| Compound | Symmetry | Theory | Result |
|---|---|---|---|
| LaV(PO4)2 | C2/m | r²SCAN+U | effective mass of electrons along the crystallographic b axis 1.6 m₀ |
| Cr₃P₄O₁₄ | No. 14 | r²SCAN+U | magnetization M 0.48 μB per atom |
| UCu₂Ra₂S₅ | No. 12 | r2SCAN meta-GGA | effective mass of electrons along the crystallographic b axis 2.8 m₀ |
| Sr2Rh4AuSn3 | P-4m2 | r2SCAN meta-GGA | first-neighbor distance r(Rh–Sn) 2.60 angstrom; first-neighbor distance r(Rh–Au) 2.68 angstrom; first-neighbor distance r(Sr–Rh) 3.39 angstrom |
| GaRu₅Hf₂Si₂ | No. 127 | r2SCAN meta-GGA | L* (CIELAB colour) 75; CIELAB red-green coordinate a* 1; b* value 0.00; CIE 1976 a,b chroma 1 |
| RhCo₂La₄ | No. 122 | r2SCAN meta-GGA | ωp 1.93 eV; root mean square (RMS) electron velocity on the Fermi surface 1.90 ×10⁵ m/s; ρ·λ 28.5 ×10⁻¹⁶ Ω m²; min. plasma freq. 1.92 eV; maximum Drude plasma frequency 1.93 eV; resistivity–mean free path product along the best axis 27.7 ×10⁻¹⁶ Ω m² |
| Tl₄Ba | No. 12 | r2SCAN meta-GGA | Fermi-level DOS including spin-orbit effects 0.33 per eV per atom |
| In2PuCl6 | P21/c | r²SCAN+U | magnetization 0.16 T |